{"compound": "cubic gold tin antimonide AuSnSb", "space_group": "F-43m", "system": "Ge substituting for Sb, 1 of 8 replaced", "method": "r2SCAN meta-GGA", "a-axis lattice constant [Å]": 6.755, "average of the 4 shortest interatomic distances from the doping site [Å]": 2.784, "per-atom volume change ΔV/V0 [%]": -1.524}
{"compound": "tetragonal Ba-Sc-Au compound BaScAu", "space_group": "P4/nmm", "method": "r2SCAN meta-GGA", "a-axis lattice constant [Å]": 4.882, "lattice constant c [Å]": 7.590, "ρ [g/cc]": 6.963, "average distance from each atom to its closest neighbor [Å]": 2.993, "minimum interatomic distance [Å]": 2.793}